SiCl2* dissociation to SiCl* + Cl* on Si/Ru(0001) with 15.7 Si atoms/nm², supercell area of 1.02 nm² by optB88-vdW//rev-vdW-DF2 (remark: the same calculation in rev-vdW-DF2 missed its lab check on clean surfaces' barriers; the layer is metastable) -> activation energy from the adsorbed reactant 0.31 eV, E_a,rev (from separately adsorbed products) 0.44 eV, TS energy vs. gas-phase reactant -1.75 eV, TS energy shift, covered minus clean surface, gas-referenced 1.42 eV
reaction Al(N(CH3)2)2I* → Al(N(CH3)2)I* + N(CH3)2* on Al-terminated θ-CuAl2(001) by RPBE//rev-vdW-DF2 -> activation energy from the adsorbed reactant 0.69 eV, TS energy vs. gas-phase reactant -0.63 eV
reaction Mo(CH3NCH2)(N(CH3)2)3* → Mo(N(CH3)2)3* + CH3NCH2* on Mo(110) by rev-vdW-DF2 (remark: this method missed its lab check) -> activation energy from the adsorbed reactant 0.43 eV
reaction Hdmap* → dmap* + H* on Ni-terminated δ-Ni2Si(100) (axes b < a < c), Hdmap: 1-dimethylamino-2-propanol, dmap: 1-dimethylamino-2-propoxide by r²SCAN+rVV10//rev-vdW-DF2 (remark: the same calculation in rev-vdW-DF2 missed its lab check) -> activation energy from the adsorbed reactant 0.96 eV, TS energy vs. gas-phase reactant -1.16 eV
dissociation of adsorbed CH3N into adsorbed CH2N and H on Rh(111) by r²SCAN+rVV10//rev-vdW-DF2 (remark: the same calculation in rev-vdW-DF2 missed its lab check; the slab's lower magnetic state isn't used) -> activation energy from the adsorbed reactant 0.84 eV
reaction CO* → C* + O* on Si-terminated hexagonal MoSi2(10-11) by rev-vdW-DF2 (remark: this method missed its lab check) -> activation energy from the adsorbed reactant 1.09 eV, TS energy vs. gas-phase reactant -0.30 eV
decomposition of adsorbed CH3OH to adsorbed CH3 and adsorbed OH on Al/Sc-terminated Al3Sc(111) by optB88-vdW//rev-vdW-DF2 (remark: the same calculation in rev-vdW-DF2 missed its lab check) -> activation energy from the adsorbed reactant 1.05 eV, TS energy vs. gas-phase reactant 0.12 eV
dissociation of adsorbed HCOO into adsorbed HCO and O on Ir(111) by RPBE//rev-vdW-DF2 -> activation energy from the adsorbed reactant 1.63 eV
cleavage of Ti(CH3)Cl2* into TiCl2* and CH3* on γ-TiAl(110) terminated by Al by RPBE//rev-vdW-DF2 (remark: may include the slab's own magnetism; the saddle has no imaginary mode on a rigid slab; the saddle is mainly another motion than the bond's breaking) -> activation energy from the adsorbed reactant 0.74 eV
N(CH3)2* → CH3NCH2* + H* on N/Ti-terminated TiN(100) by RPBE//rev-vdW-DF2 (remark: the saddle has no imaginary mode on a rigid slab) -> activation energy from the adsorbed reactant 1.14 eV
the reaction Ta(NH2)I4* → Ta(NH)I4* + H* on N-terminated ε-TaN(10-11) by RPBE//rev-vdW-DF2 (remark: the barrier may be far too high, as the path may not begin at the reactant's lowest pose) -> activation energy from the adsorbed reactant 1.12 eV
RuH_ads → Ru_ads + H_ads on RuAl(100), Al-terminated by rev-vdW-DF2 (remark: this method missed its lab check) -> activation energy from the adsorbed reactant 0.73 eV
CHCHC* dissociation to C2H2* + C* over the Si-terminated C54-TiSi2(111) slab by RPBE//rev-vdW-DF2 (remark: the saddle has no imaginary mode on a rigid slab) -> activation energy from the adsorbed reactant 1.23 eV
reaction ZrCp2* → Zr(Cp)* + (Cp)* on Si-terminated ZrSi2(021) (axes c < a < b) by optB88-vdW//rev-vdW-DF2 (remark: the same calculation in rev-vdW-DF2 missed its lab check; DFT didn't follow the whole path) -> activation energy from the adsorbed reactant 1.24 eV
dissociation of adsorbed CHC(O)CF(O)O into adsorbed CHC(O)CFO and O on Cu(111) by RPBE//rev-vdW-DF2 -> activation energy from the adsorbed reactant 0.21 eV
Ta(CH3)2Cl2* → Ta(CH3)Cl2* + CH3* on Al-terminated Al3Ta(110) by optB88-vdW//rev-vdW-DF2 (remark: the same calculation in rev-vdW-DF2 missed its lab check) -> activation energy from the adsorbed reactant 0.53 eV